Simulation summary

[TM] HgTlAlSeTe3 (space group P1, No. 1) (remark: doubtful): average electron effective mass = 0.20 m_e